Simulation summary

Calculations on Sn at the coincidence interface of Cu(111) with Al-terminated wurtzite AlN(0001) (one solute atom per 0.72 nm², matched at 13:9 surface cells, rotated by 13.9°, AlN strained by -2.2% and -2.2%) with DFT-PBEsol (remark: not checked against measurements; an idealized interface, with no sites tried inside the AlN) yield a segregation energy from a substitutional site in bulk Cu (negative if bound) (most stable site) of -0.28 eV.
With RPBE on rev-vdW-DF2 geometries, we obtain for one zinc atom on an unsupported 1H-TaS₂ monolayer with a pair of sulfur vacancies stacked directly above one another in the two faces (remark: not checked against measurements) a barrier to pass through the sheet from where it lands of 1.75 eV.
With ωB97X-D3(BJ), we obtain for gaseous RuHCl⁺ (quartet, cation of: chlorohydridoruthenium) a zero-point energy of 0.205 eV.
With r2SCAN-D4//ωB97X-D3(BJ), we obtain for the gas-phase dissociative electron attachment e⁻ + BH2(tBu) → BH(tBu) + H⁻ (remark: not checked against measurements) a thermochemical threshold energy at 0 K of 3.57 eV.
With PBE0-D3(BJ) on r2SCAN+rVV10 geometries, we obtain for the reaction Si-CH3 + HBr → Si-Br + CH4 of one molecule with one Si-CH3 bond in Si₃₆N₂₂C₂₈H₅₄ model of a-SiCN:H at 39 at% H (attack on Si bonded to 2 N and 2 C, cleaving one typical 1.86 Å bond to C that carries 3 H and 1 Si, at 110°, 111° and 112° to that bond) (remark: the glass is a bond-switching model) a computed gap of the cell at Γ (before the molecule comes) of 5.39 eV, a computed gap of the cell at Γ (with the molecule beside it, before it reacts) of 5.40 eV, a computed gap of the cell at Γ (at the transition state) of 3.63 eV and a computed gap of the cell at Γ (in the product) of 5.46 eV.
With harmonic transition-state theory on rev-vdW-DF2, we obtain for the reaction cyclo[CH(SiH2)CHCHCHCH]* → (Cp)* + SiH2* on Ni/Si-terminated NiSi(010) (axes b < a < c) (remark: this method missed its lab check on barriers) a log10 of the forward rate constant in s⁻¹ (200 °C) of 6.2, a log10 of the forward rate constant in s⁻¹ (300 °C) of 7.5, a log10 of the forward rate constant in s⁻¹ (400 °C) of 8.4 and a log10 of the backward rate constant in s⁻¹ (300 °C, per site at unit coverages) of 4.7.
Calculations on lanthanum interstitial in amorphous InGaZnO₄ (net charge +3, mean of the cells) with PBEsol on r2SCAN geometries (remark: not checked against measurements; a learned potential made the glass; a lower path may be missing) yield a barrier to migrate 10 Å from its lowest site of 3.35 eV.
With DFT-r2SCAN, we obtain for Ni on Ge's site in rutile GeO2 (space group P42/mnm) (in its lowest form at each charge) (remark: not checked against measurements) a transition level above valence band (0/-1) of 0.89 eV, a pressure coefficient of the transition level's height above the valence band (0/-1) of 27 meV/GPa and a pressure coefficient of the transition level's depth below the conduction band (0/-1) of 25 meV/GPa.
With r2SCAN-D4/SMD//B3LYP-D4 with no outer waters, we obtain for the aqueous conversion of [CoCl(OH)(H2O)3] (trigonal bipyramidal, quartet) to [CoCl(OH)(H2O)2] (tetrahedral, quartet) (balanced by liquid water) (remark: not checked against measurements) a standard Gibbs energy change at 25 °C of 0.8 kJ/mol.
Calculations on Zr–O bond cleavage in Zr(OH)₃-OZr(OH)₃ (a cluster model of ZrO₂) by HF together with H₃O⁺ in aqueous solution (pathway with the new ligand coordinating to the metal first, 3 additional explicit waters, preformed etchant complex at 1 mol/L) with PBE0-D3(BJ)/SMD//B3LYP-D4 (remark: this method missed its lab check; the change with temperature is unreliable; the metal has fewer neighbors than in many solids, so may react far more easily than its film; the metal may hold too few waters; ωB97M-V's barriers on metals are below measured ones; forms with a further bridge, which can be much lower, were left out) yield a log10 of the Eyring rate per bond in s⁻¹ (80 °C, 1 mol/L of preassociated etchant) of 6.6.
Calculations on HCl(ads) on Al-terminated CuAl₂(001), θ phase with rev-vdW-DF2 (remark: some starts fell apart, so it may be short-lived) yield a zero-point energy change on adsorption of 0.02 eV, a net Bader charge on the adsorbate of -0.14 e, a work function change on adsorption (one adsorbate per 1.46 nm²) of 0.37 eV and a highest harmonic wavenumber of the adsorbate of 2270 cm-1.
Calculations on polar orthorhombic Hf₀.₅Zr₀.₅O₂ (space group 29) with cation-site Zn at 3.12% and compensating O vacancies on 1.56% of the O sublattice ((001) thin film under -2% biaxial strain, one quasirandom Zr₁₆Hf₁₅ZnO₆₃ supercell) with DFT-r2SCAN (remark: not checked against measurements) yield a mean static permittivity (at fixed strain) of 22.6, a static permittivity normal to the film (at fixed strain) of 25.7, a mean optical permittivity of 4.85, a static permittivity along the long axis a (at fixed strain) of 19.3, a static permittivity along b (at fixed strain) of 22.9 and a static permittivity along the polar axis c (at fixed strain) of 25.7.
With DD-PBE0 on HSE06 geometries, we obtain for Fe incorporated on the Zr sublattice in monoclinic ZrO₂ (space group No. 14) (charge +2, spin 3, about C1 symmetry, nucleus: Zr with 7 O at 2.04 to 2.28 Å, 3.13 Å from the atom with the most spin) (remark: hardly checked against measurements for such a metal; the isotropic part is numerically unsure by about 3 MHz; the isotropic part lacks core polarization) an isotropic ⁹¹Zr hyperfine coupling a of -2.56 MHz.
Calculations on a pair of neutral S and Ga atoms in vacuum (lowest potential curve found, separated-atom asymptote set to zero) with scalar-relativistic Hartree-Fock (remark: not checked against measurements) yield an interaction energy (1.8 Å apart) of -0.892 eV and an interaction energy (2 Å apart) of -1.877 eV.
With r2SCAN-D4//ωB97X-D3(BJ), we obtain for the unimolecular decomposition of RuOF₄(g) to RuOF₃(g) and F(g) (remark: not checked against measurements) a bond dissociation energy at 0 K of 3.31 eV.
With ωB97M-V/SMD//B3LYP-D4 with 12 explicit outer waters, we obtain for [Bi(H₂O)₈]3+ in water (square antiprismatic, singlet) a mean total intrinsic atomic orbital charge on the outer waters of 0.73 e.
With DD-PBE0 on HSE06 geometries, we obtain for a vacancy of O next to a vacancy of Ti in tetragonal SrTiO3 (space group I4/mcm) (charge -1, spin 1/2, on the O site with 4 Sr and 2 Ti at a mean 2.49 Å, about C1 symmetry, nucleus: Sr with 11 O at 2.49 to 2.92 Å, 2.49 Å from the atom with the most spin) (remark: this charge is never the stable one; some of the distortion may be the host's own; the isotropic part lacks core polarization) an isotropic ⁸⁷Sr hyperfine coupling a of 3.12 MHz and an axial ⁸⁷Sr hyperfine coupling b (A∥ = a + 2b) of -0.27 MHz.
Calculations on the gas-phase dissociative electron attachment e⁻ + SeH(vinyl) → Se(vinyl) + H⁻ with ωB97M-V//ωB97X-D3(BJ) (remark: not checked against measurements) yield a thermochemical threshold energy at 0 K of 2.29 eV.
Calculations on the aqueous oxidation of the Si-H bond of SiHF2-H by HO2⁻ (3 further explicit waters, etchant at 1 mol/L, multistep oxidation) with ωB97M-V/SMD//B3LYP-D4 (remark: this method missed its lab check; no saddle was found, so a constrained structure stands in for it) yield a Gibbs energy of the first transition state relative to the separated reactants (Si-O forms and H transfer, 25 °C) of 20.4 kJ/mol.
Calculations on SiH₃ adsorbed on Si-terminated TaSi₂(101̄2) precovered with 9.2 Cl per nm² (surface cell area 1.53 nm²) with rev-vdW-DF2 (remark: the surface itself rearranges; the layer rearranges into a higher form than its reference, and a lower one may exist; may include a further rebuilding of the surface; the layer is metastable) yield a net Bader charge on the adsorbate of -0.01 e, a work function change on adsorption of -0.13 eV and a highest harmonic wavenumber of the adsorbate of 2230 cm-1.
With r2SCAN+rVV10, we obtain for tetrakis(dimethylamido)hafnium adsorbed on a full inhibitor layer of acetic acid (bound by AcOH + OH* → C2H3O2* + H2O; 3.8 per nm²), less one molecule per cell, on non-crystalline RuO₂ skin on Ru(0001) carrying 3.8 OH groups per nm² (native oxide of ruthenium, modelled) (1.57 nm² supercell) (remark: a better pose may have been missed; one patch of a glass that a learned potential made; the reference layer relaxed to a lower form) a shortest distance from the molecule's H to the surface's Ru of 2.51 Å, a height of the precursor's Hf above the undisturbed layer's top heavy atom of 0.3 Å and a net Bader charge of the adsorbed molecule of 0.25 e.
With r2SCAN+rVV10, we obtain for wurtzite GaN with Er on 4.17% of the cation sites (stress-free, one quasi-random Ga46Er2N48 cell, single domain) a clamped-ion piezoelectric constant e33 of -0.87 C/m², an internal-strain part of the piezoelectric constant e33 of 1.76 C/m² and a clamped-ion elastic constant C33 of 446 GPa.
Calculations on the reaction O-H* + HfCp(OMe)3 → O-Hf(OMe)3* + CpH (HfCp(OMe)3 = (cyclopentadienyl)trimethoxohafnium) at a full inhibitor layer of bis(dimethylamino)dimethylsilane (bound by SiMe2(NMe2)2 + H* → SiC4H12N* + C2H7N; 1.7 per nm²), less one molecule per cell, on amorphous HfO₂ surface with an OH density of 6.7 nm⁻² (1.19 nm² supercell) with r2SCAN+rVV10 (remark: not checked against measurements; a higher saddle may lie on the way; one patch of a glass that a learned potential made) yield a transition-state energy (relative to the separated reactants) of -0.70 eV, an activation barrier (from the adsorbed state) of 1.34 eV and a shift of the transition-state energy by the inhibitor (inhibited less uninhibited surface, each at its best site) of 0.96 eV.
With DFT-r2SCAN, we obtain for a regular Si-Si bond with added 2 H near the interface of nitrided SiO2 on Si(001) (1.2 angstroms inside the silicon from interface 1) (remark: one site in one model; one charge is only metastable; the same calculation in HSE06 missed its lab check) a transition level above valence band of Si (+2/0) of -0.52 eV and a transition level above valence band of Si (+1/0) of -1.37 eV.
Calculations on gaseous RhF4 (name: rhodium tetrafluoride) with ωB97M-V//ωB97X-D3(BJ) yield a Rh 4d share of the orbital emptied by vertical ionization of 73 %, a F 2p share of the orbital emptied by vertical ionization of 16 %, a Rh 5s share of the orbital emptied by vertical ionization of 9 % and a root-mean-square radius of the orbital emptied by vertical ionization of 1.1 Å.
With LAK on r2SCAN geometries, we obtain for the P6₃mc phase of GaN with 2.08% of its gallium atoms replaced by zinc (9.2×10²⁰ cm⁻³) (non-SOC calculation, ordered array of neutral impurities, host at its undoped r2SCAN lattice constants) (remark: not checked against measurements) a shift on doping of the lowest level into which the valence band edge splits of -0.349 eV, a spectral weight of the lowest level into which the valence band edge splits of 11 %, a shift on doping of the second-lowest level into which the valence band edge splits of 0.116 eV and a spectral weight of the second-lowest level into which the valence band edge splits of 87 %.
With DFT-r2SCAN, we obtain for a Ga atom (bonded to 4 O at 1.82 to 1.91 Å) (the lower in coupling of 2 such) in In-Ga-Zn oxide (amorphous, 2:2:1 metal atomic ratio) (defect-free quenched configuration #6) (remark: such values missed their lab check; a learned potential made the glass) a quadrupole coupling C_Q of ⁷¹Ga of 18.6 MHz and a field-gradient asymmetry η of 0.73.
With r2SCAN+rVV10, we obtain for the etch step (*N)2(*NH)SnF + H2O(g) → (*N)2SnF(OH)···*NH2 (H2O adding across the Sn-N back bond (to *NH); Sn in place of the reacting Si atom) on β-Si3N4(0001) with 6.0 NH2 and 6.0 NH per nm² (1.50 nm² cell) (remark: charges from the smooth valence density) a Bader charge of the reacting Sn atom at the transition state of 2.34 e, a Bader charge of the reacting N atom at the transition state of -1.75 e, a Bader charge of the reacting O atom at the transition state of -1.30 e and a Bader charge of the reacting H atom at the transition state of 0.58 e.
With ωB97M-V/C-PCM//B3LYP-D4, we obtain for H₂O₂-induced Ge–N bond breaking without O–O dissociation at an oxidized germanium nitride surface in water (cluster model: Ge(OH)₃-NH₂) (3 additional explicit H₂O, etchant at 1 mol L⁻¹, associative reaction path) (remark: this method missed its lab check) a Gibbs energy of the reactant complex relative to the separated reactants (25 °C) of 12.8 kJ/mol, a Gibbs energy of the first transition state relative to the separated reactants (Ge-O forms and 2 H transfers, 25 °C) of 50.6 kJ/mol, a Gibbs energy of the first intermediate relative to the separated reactants (adduct, 25 °C) of -15.2 kJ/mol, a Gibbs energy of the second transition state relative to the separated reactants (Ge-O forms, 25 °C) of 24.0 kJ/mol, a Gibbs energy of the second intermediate relative to the separated reactants (adduct, 25 °C) of 11.8 kJ/mol and a Gibbs energy of the third transition state relative to the separated reactants (3 H transfers, 25 °C) of 38.9 kJ/mol.
With PBE0-D3(BJ) on r2SCAN+rVV10 geometries, we obtain for the reaction Ge-S + HF → Ge-F + H-S of one molecule with one Ge-S bond in GeS₂ in the amorphous state (for cleavage of one 2.25 Å bond selected for a low transition-state energy, where the attacked Ge has 4 S neighbors and the departing S has 2 Ge neighbors, with an Ge–S–Ge angle of 104°) (remark: not checked against measurements; a learned potential made the glass; other bonds change too; includes a lasting rearrangement of the glass) an energy of the molecule beside the bond before it reacts (relative to the free gas and the empty glass) of -0.02 eV.
With ωB97M-V//r2SCAN+rVV10, we obtain for the reaction O-H* + Hf(MeCp)2Me2 → O-Hf(MeCp)2Me* + CH4 (Hf(MeCp)2Me2 = dimethylbis(methylcyclopentadienyl)hafnium) on amorphous TiO2 with 4.1 OH per nm² (1.46 nm² cell) (remark: not checked against measurements; one patch of a glass that a learned potential made) a reaction energy (from the separated reactants to the adsorbed products) of -3.24 eV, a reaction energy (from the separated reactants to the separated products) of -2.93 eV and a desorption energy of the gaseous product of 0.31 eV.
With r2SCAN with semicore states, we obtain for an O atom (bonded to 1 In and 3 Ga at 1.85 to 2.61 Å) in In-Ga-Zn oxide (amorphous, 1:2:1 metal atomic ratio) (defect-free quenched configuration #1) (remark: such values missed their lab check; a learned potential made the glass) a quadrupole coupling C_Q of ¹⁷O of 4.40 MHz.